1. ordered Ga0.125Al0.875N [Cm, monoclinic], Be atom occupying a Ga lattice site (Be_Ga), an ordered alloy: DD-RSH-CAM distance from the Be atom to its nearest neighbour, N (charge 0) 1.72 Å, displacement of the Be atom from the lattice site (charge 0) 0.42 Å, distance from the Be atom to its nearest neighbour, N (charge -1) 1.83 Å, displacement of the Be atom from the lattice site (charge -1) 0.02 Å
2. zinc blende BN, Be atom occupying a B lattice site (Be_B): r2SCAN meta-GGA distance from the Be atom to its nearest neighbour, N (charge 0) 1.60 Å, displacement of the Be atom from the lattice site (charge 0) 0.15 Å